DFT results

## orthorhombic AuK4Br3 [Cmmm, No. 65]
r2SCAN+rVV10 results
E_f: -1.51 eV atom⁻¹

## orthorhombic Au3Pt2Pd3 [Immm, No. 71]
DFT (r2SCAN) results
average Pd Bader charge: 0.11 e
average Pt Bader charge: -0.09 e
average Au Bader charge: -0.05 e

## monoclinic La6Ge2SiTe3 [C2/m, No. 12]
r2SCAN+rVV10 results
mean La Bader volume: 24.3 Å^3
mean Ge Bader volume: 37.9 Å^3
mean Si Bader volume: 37.8 Å^3
mean Te Bader volume: 43.6 Å^3

## orthorhombic Ta3O8 [Pmma, No. 51]
DFT (r2SCAN) results
D(EF): 0.24 per eV per atom

## tetragonal Al3ZnAg12 [P4/mmm, No. 123]
DFT (r2SCAN) results
mean Ag Bader volume: 18.0 Å^3
mean Zn Bader volume: 13.9 Å^3
mean Al Bader volume: 12.0 Å^3

## orthorhombic Be2Na2Si3O9 [Pnma, No. 62]
hybrid DFT (HSE06) results
calculated minimum direct energy gap: 6.42 eV
calculated fundamental gap including spin–orbit effects: 6.42 eV

## orthorhombic HgBeZr [Cmcm, No. 63]
DFT (r2SCAN) results
partial DOS of Zr 4d states at EF per eV and Zr atom: 0.78
partial DOS of Hg 5d states at EF per eV and Hg atom: 0.018

## monoclinic K3CrCO7P [P21/m, No. 11]
r2SCAN+U results
volume magnetization μ0M: 0.25 T

## delta-MgB2H8
DFT (r2SCAN) results
conduction-band density-of-states effective mass: 0.61 m₀
conduction band effective density of states Nc at 300 K: 1.2e+19 cm⁻³
splitting between the lowest and second-lowest conduction bands: 0.77 eV
effective mass (holes): 3.1 m₀
DOS effective mass m*_DOS (holes): 4.5 m₀
300 K effective density of valence-band states NV: 2.4e+20 cm⁻³

## tetragonal Al3ZnPd12 [P4/mmm, No. 123]
DFT (r2SCAN) results
per-atom electron population of the occupied Pd(4d) states: 9.3
occupied Pd 4d band centre relative to EF: -2.79 eV
per-atom electron population of the occupied Zn(3d) states: 10
occupied Zn 3d band centre relative to EF: -6.93 eV
per-atom electron population of the occupied Al(3p) states: 1.9
occupied Al 3p band centre relative to EF: -3.90 eV

## monoclinic AuAg2Ca6N [P21/c, No. 14]
DFT (r2SCAN) results
per-atom electron population of the occupied Ag(4d) states: 9.9
occupied Ag 4d band centre relative to EF: -4.96 eV
per-atom electron population of the occupied Au(5d) states: 9.9
occupied Au 5d band centre relative to EF: -4.86 eV
per-atom electron population of the occupied N(2p) states: 4.9
occupied N 2p band centre relative to EF: -2.51 eV

## tetragonal AuAg2Sc3 [P4/mmm, No. 123]
DFT (r2SCAN) results
hyperbolic bandwidth: 0.00 eV
mean interband ε″ (800–2500 nm): 17